Calculated properties

PbCdSe2 (#8); r²SCAN+rVV10; density of states within about 0.2 eV of the Fermi level 0.052 states/eV per atom
Ga3ScAl2N6 (#157), +1% (0001) biaxial strain; SCAN; electron effective mass 0.23 m_e